First-principles data

When BaSiS3 (space group C2/m) is calculated with DFT-HSE06, the lattice constant a is 11.10 Å, the b is 8.971 Å, the unit-cell edge length c is 5.148 Å, the mass per unit volume is 3.395 g/cc, the ⟨d_NN⟩ is 2.323 Å and the lattice angle β of the conventional cell is 93.32 °.

We ran DFT-r2SCAN on Li₂CdSiO₄ (space group Pmn2₁) and found that its lattice constant a is 6.527 Å, its b is 5.313 Å and its unit-cell edge length c is 5.043 Å.